First-principles data

[GLLB-SC] PbSrAsBr [Pmm2, No. 25], at 1.5 gigapascals: hole eff. mass (directional harmonic avg.) = 0.907 m_e
[PBEsol] MgSrSe2 [R-3m, No. 166]: hole eff. mass (directional harmonic avg.) = 0.340 m_e, Voigt–Reuss–Hill shear modulus = 30.32 GPa, Young's modulus E in the Hill approximation = 76.63 GPa, C11 = 89.89 GPa, C12 = 35.31 GPa
[PW91] LiHTaNbO6 [R3, No. 146]: hole eff. mass (directional harmonic avg.) = 1.726 m_e
[r2SCAN+D3(BJ)] PbSi5C6 [P3m1]: hole eff. mass (directional harmonic avg.) = 0.611 m_e
[PBEsol] Al3In2ScN6 [P31m, No. 157] (remark: doubtful): hole eff. mass (directional harmonic avg.) = 2.734 m_e
[PBEsol] Al4As3Sb [R3m], at 8 GPa: hole eff. mass (directional harmonic avg.) = 0.268 m_e
[vdW-DF-cx] SnGe3O7 [C2]: hole eff. mass (directional harmonic avg.) = 1.821 m_e
[PBEsol] TiHfSr2O6 [P4/mmm, No. 123], at 15 gigapascals (remark: doubtful): hole eff. mass (directional harmonic avg.) = 1.172 m_e
[PBE] Ca6PSbCl6 [P4/mmm, No. 123]: hole eff. mass (directional harmonic avg.) = 0.403 m_e, Voigt–Reuss–Hill shear modulus = 23.41 GPa, Young's modulus E in the Hill approximation = 57.58 GPa, C11 = 81.75 GPa, C12 = 12.30 GPa
[r2SCAN] alpha-AlF3 [R-3c] (remark: doubtful): hole eff. mass (directional harmonic avg.) = 3.269 m_e
[PBE] Zn3Cd2S5 [R3m, No. 160], +2.4% (0001) biaxial strain: hole eff. mass (directional harmonic avg.) = 0.367 m_e, energy difference ΔE with respect to the unstrained lattice = 8.759 meV/atom, ⟨σ∥⟩ (tension positive) = 2.504 GPa
[GLLB-SC] KSrHfBiO6 [F-43m], +1.5% biaxial strain in the (111) plane (remark: doubtful): hole eff. mass (directional harmonic avg.) = 1.958 m_e
[r2SCAN] TaAlSr2O6 [P4/mmm, No. 123] (remark: doubtful): hole eff. mass (directional harmonic avg.) = 1.367 m_e
[revTPSS] Zn7Se2Te5 [R3m]: hole eff. mass (directional harmonic avg.) = 0.238 m_e
[PBEsol] MnLi2Cl4 [Fmmm, No. 69], ε_biax = +3% in the (001) plane, all other strains zero (remark: doubtful): hole eff. mass (directional harmonic avg.) = 3.266 m_e
[PBE+D3(BJ)] WMo3Se8 [Pmm2, No. 25], +1.5% (010) biaxial strain: hole eff. mass (directional harmonic avg.) = 0.816 m_e, energy difference ΔE with respect to the unstrained lattice = 5.664 meV/atom, ⟨σ∥⟩ (tension positive) = 3.182 GPa
[PBEsol] NaCu3HfSe4 [P-43m]: hole eff. mass (directional harmonic avg.) = 0.671 m_e
[PBEsol] RuTiTe [F-43m, No. 216], +4.5% (111) biaxial strain: hole eff. mass (directional harmonic avg.) = 0.706 m_e, energy difference ΔE with respect to the unstrained lattice = 49.47 meV/atom, ⟨σ∥⟩ (tension positive) = 8.843 GPa
[PBE] Zn3Mg2O5 [R3m, No. 160]: hole eff. mass (directional harmonic avg.) = 0.823 m_e
[PBEsol+U] AlGaSc2O6 [R3, No. 146] (remark: doubtful): hole eff. mass (directional harmonic avg.) = 1.276 m_e
[PBEsol] AlLiS2 [P3m1, No. 156] (remark: doubtful): hole eff. mass (directional harmonic avg.) = 0.927 m_e
[PBE] SrCaTi2O6 [I-42m], -3% biaxial strain in the (001) plane: hole eff. mass (directional harmonic avg.) = 0.959 m_e, energy difference ΔE with respect to the unstrained lattice = 21.72 meV/atom, ⟨σ∥⟩ (tension positive) = -9.736 GPa
[PBE+D3(BJ)] Cs3BrI2 [C2/m, No. 12], at 1.5 gigapascals: hole eff. mass (directional harmonic avg.) = 1.025 m_e
[PBEsol] GaIn2P3 [Imm2, No. 44]: hole eff. mass (directional harmonic avg.) = 0.147 m_e